Relaxed structures from a DFT study of an O vacancy near the interface of amorphous La2O3 on amorphous HfO2

They can include metastable forms and reference structures, such as a clean host or a free molecule. Learned potentials proposed many of the starting structures, and made any amorphous part.

A periodic cell (Hf40La36O133, net moment 2 μB), relaxed in HSE06:
209
Lattice="11 0 0 0 11 0 0 0 24.8596" pbc="T T T"
La 1.956 9.245 0.059
O 4.429 6.186 0.295
Hf 9.611 7.153 0.298
O 8.261 2.201 0.355
La 1.13 4.776 0.439
O 0.513 7.513 0.793
La 7.576 10.575 0.891
O 0.711 10.883 0.888
La 4.431 1.948 1.105
La 7.552 4.375 1.433
O 8.826 8.552 1.43
O 0.268 2.986 1.52
O 5.892 8.628 1.542
O 9.502 5.624 1.636
O 2.859 8.598 2.021
O 6.035 0.608 2.3
O 4.138 3.709 2.486
La 4.012 5.968 2.77
O 1.504 5.646 2.922
La 0.792 0.756 2.998
O 6.389 5.797 2.984
O 3.273 0.819 3.204
La 0.788 7.881 3.189
La 4.556 9.771 3.19
La 7.725 7.735 3.385
O 9.508 0.246 3.513
O 8.079 3.481 3.515
La 10.57 4.183 3.597
La 7.536 1.231 4.086
O 9.796 7.78 4.412
O 1.099 9.911 4.415
O 1.026 2.584 4.504
O 6.658 9.458 4.484
La 3.489 2.756 4.573
O 4.145 5.05 4.994
O 3.944 8.234 4.977
La 6.525 4.608 5.093
O 5.811 2.365 5.443
La 9.888 10.001 5.647
O 7.335 6.695 5.687
O 10.115 4.345 5.811
La 2.659 10.397 6.175
O 8.425 0.805 6.26
La 2.749 6.44 6.529
La 5.798 8.339 6.462
La 9.605 6.486 6.608
O 0.714 7.476 6.558
O 2.782 1.84 6.703
La 0.47 2.593 6.87
O 5.128 10.495 7.112
O 0.596 10.724 7.101
La 6.619 1.21 7.506
O 9.129 8.741 7.604
O 1.684 4.443 7.683
O 3.117 8.63 7.76
O 4.32 5.605 8.024
La 3.697 3.361 8.332
La 0.655 8.804 8.522
O 9.655 5.972 8.935
O 5.915 8.078 9.055
O 0.497 2.194 9.259
La 4.423 9.942 9.346
O 7.267 0.002 9.542
O 4.502 1.341 9.529
La 7.912 4.749 9.721
La 8.086 8.876 9.67
La 0.597 4.882 9.979
La 4.102 6.595 10.024
O 1.796 7.047 10.018
O 2.166 10.229 9.982
La 9.639 1.035 10.182
O 10.265 9.673 10.301
O 2.801 3.837 10.449
O 9.545 3.599 10.715
La 2.065 1.323 10.764
O 5.945 4.085 11.129
La 6.089 1.744 11.282
O 3.984 8.551 11.574
O 7.83 5.989 11.747
La 1.386 8.786 11.731
O 8.337 1.232 12.113
O 0.084 1.301 12.237
O 7.709 9.547 12.35
O 3.838 1.612 12.369
O 4.425 5.862 12.358
O 10.811 7.129 12.387
O 0.974 4.682 12.473
La 3.138 3.876 12.817
Hf 6.379 5.134 12.839
La 9.7 3.229 12.966
La 8.688 7.683 13.133
O 2.047 10.7 13.205
Hf 4.262 7.683 13.344
O 7.233 3.331 13.385
Hf 8.058 0.008 13.619
O 6.037 0.769 13.606
O 2.255 7.489 13.584
O 6.248 7.182 13.695
Hf 0.761 6.186 13.845
Hf 3.883 0.358 14.006
Hf 0.425 0.533 14.144
O 9.878 9.875 14.146
O 4.416 9.424 14.429
O 5.221 4.371 14.489
O 9.578 1.464 14.56
O 1.293 2.284 14.62
O 10.607 4.589 14.755
O 2.394 5.027 14.904
O 7.915 5.846 14.864
Hf 6.293 2.466 14.959
O 4.186 1.993 15.065
O 10.321 7.253 15.057
O 4.466 7.048 15.492
O 7.655 8.958 15.461
O 7.482 0.773 15.678
Hf 6.566 7.121 15.767
O 2.701 10.864 15.893
Hf 1.129 3.706 15.986
O 8.071 3.303 16.078
Hf 4.127 4.892 16.13
Hf 9.722 8.949 16.082
O 10.983 0.007 16.209
Hf 9.41 5.473 16.175
Hf 3.946 9.096 16.416
O 5.107 0.008 16.467
Hf 9.275 1.447 16.683
O 5.456 3.021 16.869
O 2.917 3.426 16.874
O 0.411 5.663 16.91
Hf 6.824 10.26 17.032
O 8.7 7.209 17.077
Hf 3.77 1.527 17.168
O 10.684 2.904 17.173
O 5.932 5.572 17.22
O 2.227 8.375 17.201
O 5.752 8.453 17.223
O 8.82 10.443 17.438
O 3.347 6.038 17.647
Hf 1.448 10.351 17.564
O 10.849 8.949 17.761
Hf 7.112 3.663 17.866
O 1.851 1.384 18.04
O 8.749 4.898 18.057
O 7.894 1.821 18.217
Hf 1.435 6.609 18.316
O 3.487 10.327 18.255
O 1.424 4.509 19.017
Hf 4.831 6.248 18.981
O 6.237 10.322 18.978
O 10.105 1.062 19.117
O 4.613 1.698 19.138
Hf 0.572 2.634 19.177
Hf 8.882 6.534 19.203
O 8.468 8.516 19.246
Hf 9.846 10.023 19.332
O 0.923 10.336 19.574
O 6.839 6.521 19.65
O 10.852 6.96 19.656
O 7.016 3.427 19.869
O 4.432 4.56 19.857
Hf 4.462 10.806 19.94
O 2.707 6.647 20.089
O 4.771 7.944 20.08
Hf 6.669 8.636 20.149
O 9.942 3.302 20.323
Hf 8.434 1.871 20.354
Hf 5.244 2.85 20.801
Hf 2.421 4.683 20.837
O 8.478 10.775 20.787
O 1.709 2.62 20.859
O 3.146 9.661 21.142
O 10.342 9.138 21.244
O 9.058 5.88 21.288
O 5.727 9.971 21.397
O 0.634 5.219 21.509
Hf 1.222 9.966 21.478
O 6.698 1.691 21.644
O 4.115 1.071 21.65
Hf 3.602 7.663 21.839
O 7.546 7.968 21.802
Hf 10.815 7.035 21.934
O 3.711 3.504 22.057
Hf 10.112 4.051 22.287
O 6.093 4.257 22.295
O 9.079 2.212 22.415
O 1.532 8.144 22.427
Hf 7.335 5.958 22.477
Hf 8.557 9.591 22.53
O 2.99 5.861 22.574
O 1.094 0.442 22.715
O 5.366 6.711 22.687
Hf 2.449 2.051 22.858
Hf 4.989 10.744 23.111
O 9.679 8.094 23.337
O 0.63 3.132 23.382
O 8.376 4.415 23.406
Hf 7.253 2.589 23.479
Hf 4.478 4.782 23.626
O 4.103 8.852 23.636
O 10.601 5.77 23.663
O 6.691 9.467 23.82
O 9.075 10.745 23.973
O 3.368 0.613 24.128
O 6.055 0.998 24.209
O 3.049 3.45 24.44
O 7.408 6.65 24.427
La 10.46 1.462 24.59
Hf 5.679 7.776 24.625
O 5.851 3.641 24.745

A periodic cell (Hf40La36O134), relaxed in r2SCAN:
210
Lattice="11 0 0 0 11 0 0 0 24.8596" pbc="T T T"
La 1.887 9.211 0.006
O 4.446 6.15 0.327
Hf 9.574 7.087 0.298
O 8.246 2.214 0.371
La 1.167 4.793 0.415
O 0.492 7.416 0.82
O 0.636 10.848 0.831
La 7.632 10.565 0.924
La 4.415 1.924 1.083
O 8.797 8.491 1.433
O 0.298 2.978 1.518
La 7.42 4.353 1.524
O 5.876 8.527 1.601
O 9.422 5.57 1.655
O 2.795 8.631 1.988
O 5.989 0.532 2.278
O 4.332 3.693 2.515
La 0.707 0.745 2.926
La 4.078 5.991 2.874
O 1.543 5.595 2.99
O 3.19 0.803 3.13
O 6.414 5.79 3.154
La 0.818 7.836 3.214
La 4.496 9.743 3.158
O 9.366 0.119 3.335
La 7.708 7.723 3.408
O 8.059 3.442 3.585
La 10.527 4.167 3.578
La 7.475 1.199 4.059
O 9.784 7.721 4.406
O 0.999 9.939 4.42
O 0.967 2.515 4.509
La 3.459 2.726 4.529
O 6.568 9.448 4.608
O 3.912 7.992 4.77
O 4.205 4.928 5.115
La 6.558 4.484 5.343
O 5.715 2.201 5.423
La 9.816 10.022 5.637
O 10.104 4.35 5.823
O 7.373 6.605 5.864
O 8.527 0.919 6.2
La 2.449 10.427 6.151
La 5.747 8.188 6.449
La 2.757 6.414 6.517
O 0.8 7.657 6.498
La 9.691 6.508 6.592
O 2.842 1.752 6.699
La 0.483 2.616 6.869
O 0.502 10.814 7.135
La 6.69 1.223 7.543
O 1.797 4.465 7.557
O 3.451 8.818 7.604
O 9.224 8.772 7.6
O 6.152 9.876 7.942
O 6.535 3.542 8.028
O 4.414 5.756 7.963
La 3.948 3.408 8.194
La 0.541 8.757 8.585
O 9.814 6.033 8.91
O 0.624 2.38 9.259
O 4.535 1.204 9.476
La 7.943 9.101 9.523
La 4.355 9.814 9.485
O 7.605 0.619 9.629
La 7.759 5.025 9.625
O 6.469 7.272 9.691
La 0.648 4.908 9.925
O 1.863 7.076 9.889
O 2.105 10.262 9.923
La 9.814 1.066 10.233
La 4.217 6.35 10.154
O 10.195 9.57 10.349
O 3.005 3.949 10.367
O 9.311 3.465 10.527
La 2.225 1.429 10.636
O 5.946 4.228 11.144
La 6.21 1.854 11.287
O 3.986 8.509 11.576
La 1.413 8.813 11.755
O 8.157 5.622 12.056
O 8.418 1.255 12.17
O 0.195 1.43 12.204
O 3.904 1.606 12.329
O 10.89 7.13 12.336
O 7.652 9.598 12.271
O 1.017 4.697 12.435
O 4.403 5.829 12.518
La 9.561 3.385 12.845
La 3.142 3.828 12.898
Hf 6.421 5.134 12.937
La 8.721 7.701 12.966
O 2.071 10.71 13.206
O 7.156 3.251 13.365
Hf 4.283 7.682 13.386
O 6.045 0.749 13.6
O 2.267 7.529 13.632
Hf 8.067 10.995 13.603
O 6.308 7.204 13.654
Hf 0.782 6.191 13.839
Hf 3.903 0.354 13.986
Hf 0.443 0.646 14.088
O 9.887 9.915 14.086
O 4.464 9.438 14.441
O 9.642 1.576 14.546
O 1.418 2.309 14.638
O 5.263 4.36 14.551
O 10.633 4.579 14.732
O 2.417 5.055 14.921
O 7.875 5.779 14.879
O 4.192 2.002 15.042
Hf 6.286 2.415 14.984
O 10.293 7.254 14.978
O 7.673 8.992 15.424
O 4.526 7.063 15.501
O 7.535 0.776 15.654
Hf 6.637 7.146 15.764
O 2.76 10.872 15.9
Hf 1.153 3.73 15.996
Hf 9.736 8.948 16.011
O 8.095 3.324 16.07
Hf 9.395 5.424 16.149
O 0.015 0.031 16.164
Hf 4.164 4.908 16.163
Hf 3.996 9.111 16.432
O 5.165 0.057 16.484
Hf 9.317 1.461 16.632
O 5.47 2.999 16.894
O 2.941 3.443 16.893
O 0.41 5.703 16.887
O 8.67 7.192 17.019
Hf 6.868 10.284 17.055
Hf 3.777 1.531 17.174
O 10.697 2.925 17.169
O 5.953 5.576 17.249
O 2.262 8.382 17.171
O 5.807 8.473 17.245
O 8.87 10.458 17.416
Hf 1.461 10.345 17.517
O 3.359 6.067 17.654
O 10.864 8.918 17.693
Hf 7.13 3.658 17.869
O 1.851 1.377 18.033
O 8.774 4.891 18.058
O 7.932 1.814 18.201
Hf 1.434 6.643 18.295
O 3.512 10.325 18.259
O 1.425 4.527 18.999
Hf 4.851 6.256 18.989
O 6.261 10.359 18.994
O 4.604 1.705 19.145
O 10.146 1.043 19.166
Hf 0.578 2.639 19.169
Hf 8.89 6.535 19.186
O 8.464 8.517 19.192
Hf 9.866 10.004 19.303
O 0.95 10.264 19.53
O 10.854 6.986 19.642
O 6.857 6.512 19.69
O 7.028 3.419 19.867
O 4.437 4.566 19.855
Hf 4.476 10.81 19.948
O 2.712 6.663 20.098
O 4.785 7.969 20.071
Hf 6.687 8.653 20.146
Hf 8.445 1.855 20.346
O 9.937 3.315 20.299
O 1.717 2.621 20.84
Hf 5.247 2.849 20.803
Hf 2.421 4.693 20.827
O 8.469 10.744 20.761
O 10.336 9.133 21.237
O 3.163 9.672 21.169
O 9.065 5.891 21.267
O 5.747 9.974 21.414
O 0.634 5.235 21.49
Hf 1.225 9.962 21.45
O 6.711 1.686 21.64
O 4.126 1.078 21.659
Hf 3.604 7.659 21.837
O 7.558 7.971 21.801
Hf 10.805 7.044 21.931
O 3.704 3.511 22.052
Hf 10.113 4.055 22.258
O 6.083 4.26 22.274
O 9.103 2.196 22.406
Hf 7.327 5.949 22.44
O 1.529 8.141 22.413
Hf 8.561 9.591 22.524
O 2.971 5.864 22.599
O 1.074 0.452 22.67
O 5.356 6.708 22.68
Hf 2.453 2.044 22.84
Hf 4.983 10.718 23.125
O 0.651 3.154 23.352
O 8.373 4.407 23.356
O 9.701 8.116 23.368
Hf 7.255 2.581 23.478
Hf 4.48 4.783 23.621
O 10.588 5.762 23.651
O 4.094 8.829 23.657
O 6.686 9.441 23.85
O 9.047 10.776 23.953
O 3.336 0.587 24.113
O 6.048 0.987 24.205
O 3.057 3.438 24.444
O 7.405 6.627 24.405
La 10.446 1.492 24.548
Hf 5.678 7.758 24.636
O 5.849 3.624 24.714

A periodic cell (Hf80La72O267, charge +2), relaxed in HSE06:
419
Lattice="11 11 0 -11 11 0 0 0 24.8596" pbc="T T T"
La -9.026 9.171 0.083
La 1.997 9.226 0.083
O 4.459 6.176 0.279
Hf -1.389 7.16 0.332
La 1.213 15.691 0.271
O 4.444 17.164 0.321
Hf -1.324 18.117 0.304
O -2.722 13.193 0.354
O 8.283 13.203 0.375
La 1.085 4.757 0.456
O 0.499 7.566 0.835
O 0.61 18.325 0.809
La 7.603 10.57 0.891
O -10.217 10.855 0.901
O 0.765 10.904 0.876
La -3.398 10.546 0.957
La -6.471 12.981 1.024
La 4.402 12.944 1.074
La -3.43 4.414 1.438
La -3.354 15.329 1.413
O -2.05 19.56 1.426
O -2.229 8.485 1.514
O 5.97 8.598 1.536
O 0.274 14.076 1.506
O 0.282 2.929 1.561
O -1.411 5.55 1.581
O -5.095 8.589 1.599
O -1.543 16.717 1.779
O 2.921 8.502 2.042
O -8.15 8.587 2.066
O 6.013 11.607 2.254
O -5.008 11.592 2.359
O 3.801 14.776 2.378
O -6.857 14.589 2.563
La 3.985 5.907 2.68
La 4.056 16.962 2.845
O 1.521 5.598 2.862
O -4.634 16.736 2.919
La -10.231 11.758 2.995
La 0.777 11.769 2.972
O -4.6 5.787 3.085
O 3.26 11.77 3.139
La 0.823 7.849 3.222
La 4.607 9.751 3.163
La 0.73 18.906 3.211
La -6.439 9.701 3.277
La -3.235 18.665 3.281
O -1.609 11.204 3.384
O 9.529 11.278 3.425
O -2.868 3.517 3.503
La -3.328 7.75 3.532
O -2.916 14.468 3.545
La -0.45 4.159 3.605
La -0.368 15.254 3.704
O -7.808 11.589 3.826
O 1.552 16.838 3.763
La 7.554 12.283 3.978
La -3.453 12.256 4.125
O -1.201 7.742 4.428
O 6.83 9.476 4.419
O 1.097 9.924 4.356
O 0.892 20.884 4.414
O 1.007 2.591 4.54
O 0.998 13.562 4.521
La 3.52 13.717 4.506
O -1.257 18.763 4.459
O -4.505 9.412 4.701
La -7.577 13.782 4.654
O 4.113 5.121 4.961
O -7.133 8.117 5.018
La -4.539 15.62 4.994
O 4.28 15.903 5.032
O 4.036 8.401 5.058
O 5.798 13.297 5.238
La -4.395 4.537 5.295
La -1.024 10.046 5.611
La 9.738 10.061 5.598
O -3.668 17.567 5.66
O -5.16 13.396 5.761
O -0.99 4.3 5.852
O -3.652 6.677 5.871
O -0.861 15.4 5.929
La -8.528 10.519 5.995
La 2.795 10.37 6.131
O -2.458 11.833 6.232
O 8.474 11.986 6.17
La 2.53 17.264 6.237
O 0.891 7.435 6.444
La 6.109 8.487 6.464
La -1.25 6.494 6.576
La 2.93 6.503 6.573
La -5.379 8.108 6.636
La -1.428 17.579 6.582
O -8.271 12.821 6.733
O 2.9 12.953 6.708
O 0.69 18.653 6.714
La 0.366 2.553 6.9
La 0.585 13.575 6.904
O -10.549 10.866 7.039
O 5.122 10.531 7.131
O 0.723 10.767 7.058
O 8.462 8.808 7.324
La 6.604 12.322 7.425
O -1.563 8.745 7.48
La -4.275 12.077 7.571
O 1.641 4.469 7.74
O -7.482 9.249 7.731
O 1.74 15.481 7.687
O 3.148 8.656 7.816
O 4.237 17.117 7.786
O 6.375 14.646 7.914
O 4.474 5.393 8.089
La 3.914 14.478 8.223
O -4.501 9.827 8.3
La -7.41 14.284 8.386
La 0.754 8.842 8.472
La 0.91 19.988 8.548
O -1.788 17.41 8.943
O -1.465 6.272 8.991
O 5.934 8.1 9.11
O 0.503 2.189 9.265
La 4.45 9.951 9.347
O -3.302 13.179 9.335
O 0.57 13.266 9.28
La -2.724 8.534 9.411
O -6.176 12.239 9.398
O 7.326 11.53 9.542
La -3.325 4.913 9.623
O -4.54 7.038 9.622
La 8.208 8.533 9.569
La -6.52 9.946 9.631
O 4.389 12.418 9.55
La -3.042 15.667 9.786
La 0.554 4.923 9.954
La 4.155 6.543 10.048
O 1.84 6.991 9.982
O 2.189 10.253 9.993
La 0.77 15.953 10.01
O 1.821 18.159 9.981
O -8.779 10.298 10.11
La 4.204 17.405 10.087
O -0.737 20.616 10.084
O -0.767 9.709 10.178
La 9.56 11.97 10.159
La -1.24 12.097 10.191
O 2.931 15.093 10.392
O -1.694 3.448 10.492
O 2.761 3.787 10.489
La 2.192 12.374 10.686
O -1.277 14.766 10.727
La -9.083 12.37 10.908
O -5.059 15.2 11.091
O 5.915 15.151 11.157
La 6.087 12.797 11.301
La -4.866 12.922 11.322
O -6.984 8.464 11.564
O 3.973 8.526 11.572
La 1.417 8.79 11.716
O -3.127 16.967 11.768
La 1.432 19.753 11.784
O -2.876 5.609 12.065
O -2.663 12.228 12.05
O 8.307 12.243 12.128
O -0.001 1.297 12.226
O 0.11 12.342 12.212
O -0.179 7.172 12.342
O 7.764 9.548 12.31
O -3.318 9.56 12.281
O -7.152 12.615 12.332
O 0.921 4.687 12.416
O 4.415 5.855 12.384
O 3.845 12.623 12.383
O -0.154 18.13 12.402
O 1.041 15.706 12.483
O 4.421 16.83 12.474
La -1.483 3.323 12.827
La 3.107 3.88 12.848
Hf -4.593 5.101 12.931
La 3.165 14.869 12.894
Hf -4.614 16.181 12.873
La -1.255 14.263 12.974
La -2.331 7.67 13.066
La -2.297 18.693 13.141
O -8.981 10.746 13.197
O 2.042 10.685 13.21
O -3.781 14.336 13.33
Hf -6.699 7.66 13.384
Hf 4.241 7.679 13.358
O 7.141 14.233 13.398
O 2.236 7.478 13.571
Hf -2.956 11 13.566
Hf 8.049 11.002 13.608
O 6.011 11.712 13.612
O -4.957 11.79 13.585
O 2.277 18.506 13.625
O -4.705 7.173 13.679
O 6.248 7.196 13.688
Hf 0.721 6.184 13.806
Hf 0.788 17.194 13.883
Hf 3.874 11.338 14.011
Hf -7.133 11.373 13.995
Hf 0.377 0.589 14.146
O -1.144 9.88 14.115
Hf 0.418 11.541 14.117
O 9.867 9.893 14.152
O -6.589 9.442 14.416
O 4.404 9.41 14.441
O -1.426 1.533 14.549
O -1.43 12.474 14.516
O 5.221 15.34 14.544
O -5.766 15.373 14.494
O 1.358 2.293 14.573
O 1.279 13.293 14.618
O -0.416 4.568 14.716
O -0.381 15.595 14.754
O -3.09 16.84 14.848
O 2.382 5.034 14.883
O -3.142 5.778 14.921
O 2.403 16.027 14.937
O -0.727 7.235 15.006
Hf 6.263 13.399 15.004
Hf -4.698 13.465 14.951
O -6.798 12.998 15.052
O 4.167 12.974 15.076
O -0.674 18.259 15.06
O 4.469 7.036 15.491
O -6.497 7.055 15.497
O 7.658 8.947 15.461
O -3.353 8.959 15.452
O 7.495 11.743 15.672
O -3.512 11.764 15.658
Hf -4.403 7.12 15.796
Hf 6.566 7.119 15.773
Hf 1.116 3.704 15.946
O -8.28 10.876 15.903
O 2.71 10.852 15.902
Hf 1.131 14.7 16.01
O -2.948 3.271 16.093
Hf 4.125 4.89 16.134
Hf -1.295 8.94 16.052
O -2.932 14.301 16.053
Hf -1.274 19.963 16.085
O -0.015 0.023 16.203
Hf -1.595 5.45 16.162
O -0.018 11.013 16.178
Hf 4.143 15.873 16.177
Hf -1.593 16.478 16.171
Hf -7.04 9.107 16.42
Hf 3.947 9.091 16.431
O -5.88 11.017 16.481
O 5.124 11.014 16.48
Hf -1.723 12.432 16.64
Hf 9.269 12.459 16.673
O 2.903 3.423 16.852
O 0.414 5.664 16.884
O -5.54 14.015 16.867
O 5.442 14 16.903
O 2.914 14.41 16.893
O 0.411 16.661 16.912
Hf 6.834 10.246 17.043
Hf -4.167 10.264 17.042
O -2.316 7.198 17.057
O -2.303 18.204 17.074
O -0.305 2.902 17.162
O 2.23 8.366 17.2
O 5.756 8.444 17.225
O -5.238 8.459 17.243
Hf -7.227 12.53 17.167
Hf 3.764 12.505 17.19
O -0.32 13.884 17.174
O -5.061 16.567 17.222
O 2.238 19.378 17.192
O -5.067 5.563 17.251
O -2.169 10.444 17.429
O 8.829 10.44 17.442
O 3.356 6.031 17.649
Hf 1.439 10.335 17.55
Hf -9.542 10.354 17.563
O -0.162 8.943 17.724
O 3.354 17.047 17.66
O -0.14 19.951 17.756
Hf -3.878 14.65 17.86
Hf 7.113 14.657 17.878
O 1.839 12.362 18.047
O -2.248 15.891 18.045
O -2.244 4.888 18.052
O -9.139 12.379 18.051
O -3.074 12.814 18.202
O 7.902 12.812 18.229
Hf 1.434 6.593 18.31
O -7.505 10.316 18.265
O 3.489 10.322 18.256
Hf 1.445 17.607 18.316
O 1.427 4.514 19.017
Hf 4.841 6.244 18.983
Hf -6.155 6.253 18.998
O -4.751 10.327 18.992
O 6.249 10.303 18.989
O 1.428 15.501 19.017
O -0.878 1.056 19.136
O -6.386 12.69 19.141
Hf 0.58 2.633 19.174
Hf -2.111 6.519 19.206
O -2.526 8.499 19.237
O 8.483 8.508 19.246
O -0.874 12.031 19.174
O 4.614 12.678 19.155
Hf 0.569 13.618 19.178
Hf -2.111 17.526 19.198
Hf -1.144 9.992 19.336
Hf 9.862 10.018 19.336
O -0.142 6.96 19.649
O -10.059 10.319 19.578
O 0.933 10.272 19.563
O -4.148 6.519 19.668
O -4.145 17.511 19.67
O -0.139 17.951 19.66
O 4.445 4.555 19.859
Hf -6.528 10.798 19.949
Hf 4.473 10.782 19.945
O -3.979 14.404 19.858
O 7.036 14.421 19.881
O 4.453 15.554 19.852
O 2.723 6.647 20.088
O -6.21 7.942 20.11
O 4.79 7.944 20.079
O 2.722 17.639 20.103
Hf -4.312 8.639 20.162
Hf 6.693 8.626 20.168
O -1.049 3.301 20.329
Hf -2.56 12.841 20.342
O -1.066 14.295 20.311
Hf 8.451 12.862 20.363
Hf 2.429 4.683 20.834
O -2.531 10.739 20.793
O 8.494 10.758 20.8
Hf -5.751 13.839 20.794
Hf 5.267 13.838 20.799
Hf 2.439 15.669 20.828
O 1.714 2.623 20.861
O 1.72 13.606 20.851
O 3.154 9.649 21.147
O -7.833 9.65 21.169
O -0.639 20.122 21.244
O -1.929 5.878 21.295
O -0.658 9.126 21.266
O -1.923 16.859 21.287
O -5.257 9.97 21.416
O 5.738 9.952 21.407
O 0.647 5.219 21.518
Hf 1.226 9.946 21.479
Hf -9.758 9.956 21.484
O 0.653 16.205 21.517
O -4.29 12.68 21.638
O -6.874 12.064 21.66
O 4.129 12.053 21.659
O 6.714 12.683 21.656
Hf 3.618 7.663 21.835
O -3.446 7.965 21.822
O 7.594 7.955 21.817
Hf -7.387 7.647 21.857
Hf -0.167 18.023 21.923
Hf -0.18 7.03 21.955
O 3.736 14.499 22.034
O -7.282 14.499 22.054
Hf -0.873 4.043 22.291
Hf -0.887 15.034 22.261
O -4.892 15.237 22.301
O 6.119 15.248 22.314
O -1.904 2.203 22.428
O 1.545 8.138 22.445
O -1.903 13.181 22.412
O 1.548 19.124 22.428
Hf -3.643 5.955 22.495
Hf 8.604 9.577 22.539
Hf -3.643 16.941 22.472
O 3.013 5.86 22.569
Hf -2.443 9.584 22.557
O 2.994 16.84 22.602
O -5.623 6.691 22.714
O 5.398 6.703 22.679
O -9.884 11.436 22.718
O 1.102 11.433 22.704
Hf 2.488 13.009 22.817
Hf -8.538 13.046 22.859
Hf -5.999 10.721 23.127
Hf 5.021 10.73 23.121
O 0.64 3.122 23.398
O -2.602 4.412 23.417
O -1.327 8.082 23.364
O 0.644 14.121 23.366
O -2.611 15.388 23.402
O -1.244 19.104 23.367
Hf -3.729 13.571 23.458
Hf 7.277 13.583 23.496
Hf 4.486 4.782 23.605
O 4.134 8.837 23.646
Hf 4.515 15.779 23.618
O -0.382 5.777 23.672
O -6.888 8.835 23.666
O -0.409 16.731 23.659
O 6.723 9.458 23.825
O -4.304 9.45 23.862
O -1.914 10.714 24.025
O 9.097 10.743 23.982
O -7.601 11.625 24.147
O 3.39 11.581 24.13
O -4.913 11.984 24.211
O 6.075 11.995 24.214
O 3.078 14.388 24.377
O -3.54 17.638 24.422
O 3.074 3.457 24.45
O -3.583 6.628 24.458
La -0.512 1.438 24.599
Hf 5.722 7.761 24.61
La -0.53 12.445 24.574
Hf -5.31 7.759 24.668
O -5.129 14.631 24.755
O 5.861 14.637 24.778
